According to rev-vdW-DF2, the reaction Al(CH3CH(CH3)O)(C2H5)* → Al(CH3CH(CH3)O)* + C2H5* on Al-terminated γ-TiAl(110) (remark: this method puts whole depositions too far uphill) has a reaction energy at infinite separation of the adsorbed species of 0.86 eV.

At the optB88-vdW//r2SCAN+rVV10 level, the reaction C6H6 → C6H5* + H* (by C-H scission) on bare Cu(111) surface (in-plane cell area 0.88 nm²) (remark: not checked against measurements) shows a final-state energy with products adsorbed, relative to reactants at infinite separation of 0.46 eV.

According to r2SCAN+rVV10, the ligand transfer F* + Hacac → acac* + HF, which hands acac to a top Al atom (originally bonded to 3 O and 3 F) on (0001) surface of fluorinated α-Al₂O₃, 15.3 F atoms/nm² (1.37 nm² slab cell) (remark: not checked against measurements; a surface atom is also pulled from its site) has an energy of the adsorbed products relative to the separated reactants, before desorption of 1.56 eV.

At the HSE06-D3(BJ)//r2SCAN+rVV10 level, the reaction GeH4(g) → GeH3* + H* (dissociative adsorption) at the two atoms of one dimer (bare Ge and bare Ge) on otherwise Cl-covered Ge(001)-2×1 (2.56 nm² cell) (remark: not checked against measurements; other bonds change too; the product isn't quite the equation's) shows an energy of the product relative to the separated reactants of -0.24 eV.

According to r2SCAN+rVV10//rev-vdW-DF2, the elementary step H₂O(ads) + Br(ads) → HBr(ads) + OH(ads) on the Si-terminated (110) surface of Mo₃Si (remark: not checked against measurements) has a reaction energy at infinite separation of the adsorbed species of 0.75 eV.

According to optB88-vdW//rev-vdW-DF2, the reaction Ta(NH)Cl* → Ta(HCl)N* on N-terminated ε-TaN(10-11) (remark: this method puts whole depositions too far uphill) has a reaction energy at infinite separation of the adsorbed species of 2.37 eV.

At the RPBE//r2SCAN+rVV10 level, the etch step *MoOCl3 + *Cl → MoOCl4(g) (the Mo is an adatom, and takes Cl from the terrace) on Mo(110) at a terrace loading of 5.4 Cl/nm² (1.12 nm² slab cell) (remark: not checked against measurements) shows an overall reaction energy to the desorbed products of 2.96 eV, a ΔE to the adsorbed final state, prior to desorption of 0.69 eV, an E_des of the gaseous product of 2.27 eV, a reaction energy to the adsorbed product in its lowest form found of 0.06 eV and a product desorption energy from the most stable adsorption geometry found of 2.90 eV.

At the optB88-vdW//rev-vdW-DF2 level, the reaction CH3OH* → CH3* + OH* on Si-terminated NbSi2(10-12) (remark: not checked against measurements) shows a reaction energy at infinite separation of the adsorbed species of -1.89 eV.